Calculated properties

Within PBE0-D3(BJ)//ωB97X-D3(BJ), vapor-phase Al(CF3)2 splitting into neutral Al(CF3) and CF3 fragments (remark: not checked against measurements) is found to have a bond dissociation energy (BDE) at 0 K of 1.64 eV.

Within r2SCAN, nitrogen substituting for oxygen in amorphous indium gallium zinc oxide (In:Ga:Zn = 4:2:3) (O site with Zn–O = 1.90 Å and In–O = 2.05, 2.19 Å before defect formation) (remark: a learned potential made the glass; not checked against measurements, and a related check on crystals missed; the RPA puts such levels lower in energy; one site in one model; may include the glass's own relaxation) is found to have a (+1/-1) level's depth below the conduction band minimum of 0.33 eV.

Within LDA, monoclinic (P21/c) HfO2 with Ce on 3.12% of the cation sites (stress-free, one quasi-random Hf31CeO64 cell) is found to have a smallest pseudocubic lattice constant of 5.064 Å, a median of the three pseudocubic lattice parameters of 5.153 Å and a largest pseudocubic lattice parameter of 5.225 Å.

Within r2SCAN ΔSCF on r2SCAN+rVV10 geometries, a surface Ti atom (bonded to H and 8 Si; level with the adsorbate-free surface's top heavy atom) beside reacted SiHMe3 (split into C3H9Si (on Si and Ti) and H (on Si and Ti)) on pristine (001) facet of C54-type TiSi2 (at a coverage of 0.64/nm²) (remark: its lab check passed, but had no case like this; the thin slab distorts; the surface is metastable, as it has a lower form; other products may be lower) is found to have a Ti 2p3/2 binding energy shift relative to the substrate peak of 0.48 eV, an initial-state component of the Ti 2p3/2 binding energy shift with respect to the substrate line of 0.81 eV and a Ti 2p3/2 final-state shift vs. the substrate line of -0.33 eV.

Within optB88-vdW on rev-vdW-DF2 geometries, an ordered monolayer of the thiol C4H10S (R-SH → RS* + ½ H2, R = butyl) on (110) face of bare tungsten (3.54 molecules per square nanometre, with 1 in the computational cell) (remark: this kind of calculation missed its lab check; such changes were mostly too negative; noisy by about 0.05 eV) is found to have a coating-induced work function change of -1.71 eV.

Within r2SCAN ΔSCF on r2SCAN+rVV10 geometries, a surface Hf atom (bonded to 6 O, and to C of the adsorbate; 1.6 Å below the adsorbate-free surface's top heavy atom) beside intact adsorbed AlEt3 on monoclinic HfO2(-111) hydroxylated to 2.3 bridged and 2.3 terminal OH groups/nm² (at a coverage of 0.76/nm²) (remark: its lab check passed, but had no case like this; a bond of the surface opens; less sure for a transition metal in a compound) is found to have a Hf 4f7/2 binding energy shift relative to the substrate peak of 0.03 eV, an initial-state component of the Hf 4f7/2 binding energy shift with respect to the substrate line of 0.06 eV and a Hf 4f7/2 final-state shift vs. the substrate line of -0.03 eV.

The band of the bend of CH bonded to two C (mixed with the C-C stretch of CH bonded to two C; bend of CH bonded to two C and Hf; the 3rd highest in wavenumber of 7 such; one mode per cell) at the reacting site after the step O-H* + Hf(MeCp)2Me(OMe) → O-Hf(MeCp)2(OMe)* + CH4 on hydroxylated (0001) surface of α-Al2O3 at a bridging OH coverage of 15.3 nm⁻² (cell covering 1.4 square nanometres) was studied in r2SCAN+rVV10 (remark: not checked against measurements; the product may have lower forms), where its IIR per cell (E ⊥ surface) equals 1.3 km/mol.

Within transition-state theory on optB88-vdW//r2SCAN+rVV10, the reaction OH* + ethanedithiol → C2H5S2* + H2O (ethanedithiol = 1,2-ethanedithiol) on amorphous SiO2 surface with an OH density of 4.1 nm⁻² (1.45 nm² slab cell, gas phase at 10 Pa) (remark: r2SCAN+rVV10 missed its lab check on sticking probabilities; one patch of a glass that a learned potential made; the slab has a lower form) is found to have a lg(r_net / s⁻¹) per site, competing pathways excluded, T = 150 °C of -10.7, a lg(r_net / s⁻¹) per site, competing pathways excluded, T = 250 °C of -8.9, a lg(r_net / s⁻¹) per site, competing pathways excluded, T = 350 °C of -7.8 and a lg(r_net / s⁻¹) per site, competing pathways excluded, T = 450 °C of -7.0.

Within LAK on r2SCAN geometries, an O atom (bonded to 1 In, 1 Ga and 1 Zn; 3.28 Å from the defect) at an O vacancy holding one H (charge -1; as H on metal; the missing O was bonded to 1 In, 1 Ga and 1 Zn; nearest metals Zn at 1.5 Å, Ga at 1.9 Å, In at 2.2 Å, Zn at 2.7 Å and In at 3.1 Å) in InGaZnO4 in a low-density amorphous state at 5.24 g/cm³ (remark: such values missed their lab check; a learned potential made the glass; metals trap two of the electrons, and in HSE06 such forms are almost never as stable as charge +1) is found to have a NQCC C_Q for ¹⁷O of 4.57 MHz.

Within RPBE at r2SCAN's lattice, a C–Sn defect pair (C(O)–Sn(Ga)) in monoclinic gallium(III) oxide (charge state -1, 4-fold coordinated O site and 6-fold coordinated Ga site, C1 symmetry) is found to have an average distance between the defect C atom and 2 neighboring Ga atoms of 1.901 Å.

Within r2SCAN-D4//ωB97X-D3(BJ), the gas-phase dissociative ionization e⁻ + AlH2Et → AlHEt⁺ + H + 2 e⁻ (remark: not checked against measurements) is found to have a minimum energy thermochemically required for the reaction at 0 K of 10.08 eV.

The Mg interstitial (Mg(i)) in tausonite (STO) was studied in DD-RSH-CAM, where its Mg–O nearest-neighbour bond length for charge +2 equals 1.90 Å and its Mg–O nearest-neighbour bond length for charge +1 equals 1.90 Å.